DFT results

LiLuS₂ [P3̄m1, #164] was studied in r2SCAN+rVV10, where its ρ_calc equals 5.28 g cm⁻³, its decomposition energy (negative if stable) equals 47 meV atom⁻¹ and its cohesive energy (E_coh) equals 5.15 eV per atom.

Experiment gives K2SiO3 (orthorhombic) a density of 2.417 g/cm³. K₂SiO₃ [Cmcm, #63] was studied in r²SCAN, where its ρ_calc equals 2.59 g cm⁻³, its decomposition energy (negative if stable) equals 15 meV atom⁻¹ and its cohesive energy (E_coh) equals 5.00 eV per atom.

Ba₂Mn₃As₄ [Imm2, #44] was studied in r²SCAN, where its ρ_calc equals 5.59 g cm⁻³, its decomposition energy (negative if stable) equals 9 meV atom⁻¹, its cohesive energy (E_coh) equals 3.78 eV per atom and its N(E_F) equals 0.02 per eV per atom.

Within r2SCAN+rVV10, CsPo [P6̄2m, #189] is found to have a ρ_calc of 5.12 g cm⁻³ and a cohesive energy (E_coh) of 2.52 eV per atom.

VWO₄ [Cmmm, #65] was studied in r2SCAN+U, where its ρ_calc equals 7.57 g cm⁻³.

Na₂LiPO₄ [Pna2₁, #33] was studied in r²SCAN, where its ρ_calc equals 2.58 g cm⁻³, its decomposition energy (negative if stable) equals 12 meV atom⁻¹ and its cohesive energy (E_coh) equals 4.75 eV per atom.

Within HSE06, Li₂Ni₃RuO₈ [R3̄, #148] is found to have a Heyd–Scuseria–Ernzerhof (HSE06) energy gap E_g of 1.87 eV.

Within r²SCAN, Ba₂PdSi₂O₇ [P4̄2₁m, #113] is found to have a formation enthalpy of -2.6 eV per atom.

NiTeO₄ [P2₁/c, #14] was studied in a test of r2SCAN+U's magnetic order (no splitting calculated), where its HSE06 mean altermagnetic band splitting equals 0.000 eV.

TiVB₄ [Immm, #71] was studied in r²SCAN, where its bulk modulus B_0 equals 277 GPa.

Within r²SCAN, FeTlAs [P1̄, #2] is found to have a ρ_calc of 8.16 g cm⁻³, a decomposition energy (negative if stable) of -6 meV atom⁻¹ and a cohesive energy (E_coh) of 3.28 eV per atom.

MoP₄ [C2/c, #15] was studied in r2SCAN+rVV10, where its formation enthalpy equals -0.4 eV per atom.

Within r²SCAN, ThO(CN2) [P21/m] is found to have a formation enthalpy of -1.8 eV per atom.

Within GGA-PBE, Y₂MgMnO₆ [P2₁/c, #14] is found to have a shear modulus G of 89 GPa and a modulus of elasticity of 227 GPa.

RbTaO2(SeO4) [P21/m] was studied in r²SCAN, where its ρ_calc equals 4.84 g cm⁻³, its decomposition energy (negative if stable) equals 51 meV atom⁻¹ and its cohesive energy (E_coh) equals 5.04 eV per atom.

LiCaSb [P6₃mc, #186] was studied in HSE06, where its calculated band gap E_g equals 0.9 eV.